DFT results

Formula  Space group  Functional  Result
SrRhGe3  I4mm, No. 107  DFT-r2SCAN  percent change of axes for 1 percent of volume (a) 0.36; percent change of axes for 1 percent of volume (c) 0.29
YIrAl  Pnma, No. 62  DFT-r2SCAN  percent change of axes for 1 percent of volume (a) 0.37; percent change of axes for 1 percent of volume (b) 0.28; percent change of axes for 1 percent of volume (c) 0.34